Computed values

rVV10 predicts that rhombohedral AsB3N2 (R32) has an E_form of -0.5 eV per atom.
PET-MAD-S 1.6 (machine-learned potential) gives orthorhombic Ba2F12HfZr (C222) an E_form of -4.2 eV per atom.
DFT-HSE06 predicts that hexagonal CuLa2Si2Zn (P-6m2) (remark: doubtful: it includes the strain energy of another functional's geometry) has an E_form of -0.7 eV per atom.
DFT (LDA) gives rhombohedral C2Nb3 (R-3c) (remark: doubtful: it includes the strain energy of another functional's geometry) an E_form of -0.6 eV per atom.